a free-standing (001) film of 4 cation layers cut from polar orthorhombic (Pca21) ZrO2, polar axis c, with 2 H2O taken up on each face per 27 Å² cell, faces named by its polarization as cut / HSE06 on r2SCAN+rVV10 geometries (remark: not checked against measurements) / bulk energy difference ΔE, parent phase minus monoclinic (P21/c) phase 62.7 meV per cation
freestanding (101)-oriented HfO2 thin film 5 cation layers thick, cut from the ferroelectric orthorhombic Pca2_1 phase, polar axis ∥ c, adsorbate-free / HSE06 on r2SCAN+rVV10 geometries (remark: not checked against measurements) / bulk energy difference ΔE, parent phase minus monoclinic (P21/c) phase 72.4 meV per cation
freestanding (100)-oriented tetragonal Hf0.5Zr0.5O2 (P42/nmc) thin film with a thickness of 8 cation layers, indexed on a 3.6 × 3.6 × 5.2 Å cell, Hf and Zr in alternate planes, in-plane lattice relaxed, with areas as cut, bare / one-shot HSE06 on r2SCAN+rVV10 orbitals and geometries (remark: not checked against measurements) / bulk energy difference ΔE, parent phase minus monoclinic (P21/c) phase 125.5 meV per cation